{"formula": "Sc2Ge2Te5", "sg": "P-3m1, no. 164", "case": "ordered P-3m1 structure with 0% unlike-atom pairs", "xc": "PET-OMAD-S (machine-learned potential)", "remark": "doubtful: it includes the strain energy of another functional's geometry", "energy difference ΔE with respect to the P-3m1 arrangement having 29% dissimilar-atom pairs [meV/atom]": 37.19}
{"formula": "Ge2As2Te5", "sg": "P-3m1, no. 164", "case": "ordered P-3m1 structure with 0% unlike-atom pairs", "xc": "PET-OMat-S (machine-learned potential)", "remark": "doubtful: it includes the strain energy of another functional's geometry", "energy difference ΔE with respect to the P-3m1 arrangement having 29% dissimilar-atom pairs [meV/atom]": 26.57}
{"formula": "Y2Ge2Te5", "sg": "P-3m1, no. 164", "case": "ordered P-3m1 structure with 43% unlike-atom pairs", "xc": "r2SCAN+rVV10", "remark": "doubtful: it includes the strain energy of another functional's geometry", "energy difference ΔE with respect to the P-3m1 arrangement having 29% dissimilar-atom pairs [meV/atom]": 17.67}
{"formula": "Hg2Sb2Te5", "sg": "P-3m1", "case": "P-3m1 order with 43% unlike pairs", "xc": "r²SCAN", "remark": "doubtful: it includes the strain energy of another functional's geometry", "energy difference ΔE with respect to the P-3m1 arrangement having 29% dissimilar-atom pairs [meV/atom]": 32.85}